SrZnGa (space group Imm2), (100) surface, 4.6 Å film
functional: DFT-PBEsol
WF: 3.0 eV

In6NPAs4 (space group Pm), silicon on the arsenic site (Si_As) (site 2 of 4), substituted fraction x = 1/8
functional: rMS-RPBEl
remark: doubtful: it includes the strain energy of another functional's geometry
substitutional energy: 1.6 eV

WMo2Se3Te3 (space group Cm), sheet, 2-layer stack
functional: HSE06+D3
remark: doubtful
electron affinity χ: 3.4 eV

Mg2MnCl6, sheet
functional: DFT (LDA)
maximum local spin moment: 4.300 μB

Y2ZnMnO6 (space group C2/m)
functional: DD-PBE0
theoretical largest Eg near the Fermi energy: 3.603 eV
theoretical E_LUMO − E_HOMO: 3.603 eV
maximum local spin moment: 2.655 μB

Sc2ZrPd3 (110) surface (space group P4/mmm), 4.6 Å thick layer
functional: PET-OMAD-S (machine-learned potential)
surface energy γ: 1.2 J m⁻²

YBr3, sheet
functional: DFT-PBEsol
valence band maximum below the vacuum level: 7.5 eV

HfNb3C2N2 (space group Cm)
functional: HISS
DOS within ~0.2 eV of EF: 0.287 states/eV per atom

B4PAsSb2 (space group I-42m)
functional: r²SCANh
theoretical largest Eg near the Fermi energy: 1.360 eV
theoretical E_LUMO − E_HOMO: 1.360 eV

Y3AgAl3Ge2 (space group P-62m)
functional: DFT-PBEsol
DOS within ~0.2 eV of EF: 0.450 states/eV per atom
G_VRH: 51.41 GPa
Young's modulus (Voigt–Reuss–Hill average): 129.2 GPa
elastic stiffness c11: 135.7 GPa
elastic stiffness c12: 64.07 GPa
elastic stiffness c13: 58.29 GPa

Zn4Al3 (0001) surface (space group P6_3/m), 6.9 Å thick layer
functional: DFT-HSE06
theoretical band gap Eg: 0.0 eV

rock-salt YSb (space group Fm-3m), (001) surface, 12.2 Å film
functional: r²SCAN+rVV10
DOS within ~0.2 eV of EF: 0.075 states/eV per atom

Ir2B3 (10-10) surface (space group P6_3/mmc), 10.7 Å thick layer
functional: DFT-PBEsol
surface energy γ: 2.0 J m⁻²

Ba2CaSeO6 (110) surface (space group Fm-3m), 5.8 Å thick layer
functional: DFT-HSE06
surface energy γ: 1.2 J m⁻²

Pt5Zn4Ga (space group P4/mmm)
functional: DFT-r2SCAN
theoretical band gap Eg: 0.0 eV

Ti2Se3 (10-11) surface (space group R-3c), 10.3 Å thick layer
functional: HSEsol
theoretical direct band gap: 0.373 eV